{"formula": "Cu diffusion in the Al bulk", "xc": "DFT-r2SCAN", "remark": "this method missed its lab check", "ΔE_sub of Cu relative to the most stable Cu state there [eV]": 0.00, "energy of the Cu_Al–V_Al pair relative to the most stable Cu state there [eV]": 0.73}